Simulation summary

transition-state theory on r²SCAN+rVV10 gives the reaction Mo(NtBu)2(NMe2)* + H2 → MoH(NtBu)(NHtBu)(NMe2)* on wurtzite CoO(0001) with 5.7 bridging OH per nm² (a model of cobalt's native oxide), carrying the product of O-H* + Mo(NtBu)2(NMe2)2 → O-Mo(NtBu)2(NMe2)* + HNMe2 (in-plane cell area 1.40 nm², pressure of the gas 10 Pa) (remark: not checked against measurements; the product can fall back, so it assumes a further step that takes 1 s; the reference surface relaxed to a lower form) a log10 of the net rate per site in s⁻¹ at 150 °C, ignoring competing reactions of -9.1, a log10 of the net rate per site in s⁻¹ at 250 °C, ignoring competing reactions of -9.2, a log10 of the net rate per site in s⁻¹ at 350 °C, ignoring competing reactions of -9.5 and a log10 of the net rate per site in s⁻¹ at 450 °C, ignoring competing reactions of -9.7.